Crystal & Space group & Case & Theory & Remark & Result \\
\hline
β-Si3N4(0001) with 6.0 NH2 and 6.0 NH per nm² & - & reaction N-SiH2(NHtBu)* + NH2 → N-SiH(NHtBu)* + NH3 (hydrogen abstraction by a radical; following N-H* + SiH2(NHtBu)2 → N-SiH2(NHtBu)* + tBuNH2; the grafted Si is bonded to one NH of the surface), 1.50 nm² cell & rev-vdW-DF2//r2SCAN+rVV10 & not checked against measurements & final-state energy with the by-product desorbed, referenced to the isolated reactants -0.94 eV; final-state energy with the by-product desorbed, referenced to the isolated reactants (best site found) -1.04 eV; reaction energy from isolated reactants to adsorbed products (before desorption) -1.21 eV; volatile by-product desorption energy 0.27 eV \\
sphalerite (ZnS) & - & boron interstitial migration, path: the lowest for long-range travel, charge -1 & r2SCAN & a rival form or path lies close; not checked against measurements & ΔP_min, lowest principal value of the transition-state elastic dipole tensor less the orientational average of the ground-state one (P > 0 for expansion) -7.1 eV; middle principal value of the elastic dipole difference between the transition state and the orientational average of the ground state, positive for expansion -1.3 eV; maximum eigenvalue of the elastic dipole difference P_saddle − ⟨Pgs⟩, with ⟨ ⟩ the average over orientations (positive = expansive) 6.6 eV \\
amorphous indium zinc oxide with an atomic In:Zn ratio of 1:5 & - & O atom (bonded to 2 In and 2 Zn; 2.96 Å from the defect) at an O vacancy with one H 2.2 Å away (charge -1; as H on metal; the missing O was bonded to 4 Zn; the metals nearest to the vacant site are Zn at 1.6 Å, Zn at 1.6 Å, Zn at 1.9 Å, Zn at 2.3 Å and Zn at 3.4 Å) & r2SCAN & such values missed their lab check; a learned potential made the glass; it may ionize in a larger cell; metals trap two of the electrons, and in HSE06 such forms are almost never as stable as charge +1 & oxygen-17 quadrupolar coupling C_Q 2.91 MHz; quadrupole asymmetry parameter η 0.11 \\
W & Im-3m & adsorbed atomic F on the (110) surface, unreconstructed, with the step along [1-11], on the vicinal (5 4 -1) surface with terraces 11.6 Å wide, one F per 8.2 Å of step, with F at the step, bonded to 2 W of the step's edge & PBEsol & - & height h above the ideal (unrelaxed) step edge 1.29 Å; lateral position relative to the bulk-terminated step edge (lower-terrace side positive) 0.64 Å; minimum F-W distance 2.10 Å \\
2H-WSe2 (space group P63/mmc) with Br replacing 2.08% of the Se atoms (6.7×10²⁰ cm⁻³) & - & bulk layered crystal, periodic array of neutral dopants, at the undoped r2SCAN+rVV10 lattice, no spin-orbit coupling & TASK on r2SCAN+rVV10 geometries & not checked against measurements & mag. moment/dopant 0.33 μB; local magnetic moment of Br 0.01 μB; magnetic moment on the atoms neighboring Br 0.26 μB \\
GaAs & - & tellurium-vacancy pair (Te_As–Vac_Ga), charge 0, spin 1, about C3v symmetry, nucleus: Ga with 4 As at 2.44 to 2.47 Å, 2.44 Å from the atom with the most spin, mean of 3 alike & HSE06 & the ground state is unsure; probably depends on the cell's size & site spin magnetisation (Voronoi-cell integration) 0.007 electrons; s-projected spin magnetization within the atom's PAW sphere -0.003 electrons; d-projected spin magnetization within the atom's PAW sphere 0.006 electrons \\
MgO & - & boron-lithium pair (B_Mg–Li_Mg), charge -1, spin 1/2, about Cs symmetry, nucleus: Mg with 6 O at 2.04 to 2.14 Å and 1 B at 2.51 Å, 2.51 Å from the atom with the most spin, mean of 2 alike & r2SCAN on HSE06 geometries & the isotropic part lacks core polarization & isotropic HFCC of magnesium-25 -3.98 MHz; b(²⁵Mg) = (A∥ − a)/2 -0.13 MHz \\
CH3CHOH* → CH3CHO* + H* on Ni(111) & - & - & RPBE//rev-vdW-DF2 & not checked against measurements & surface reaction energy ΔE, each adsorbate in its own cell -0.32 eV \\